Computed values

With HSE06//r²SCAN+rVV10, we obtain for (0001)-oriented α-phase Al2O3 (initially adsorbate-free) with 2 Br substituted per O removed, at 2.9 O removed per nm² (1.37 nm² cell) (remark: a rebuilt layer, which a real surface needn't reach) a vacuum-referenced CBM projected on the upper half of the slab of -2.59 eV.